Simulation summary

* chalcopyrite CuBSe2 (I-42d), (102) surface, ending in Se over Cu2B2Se2, from the bulk band edges: HSE06 electron affinity 3.13 eV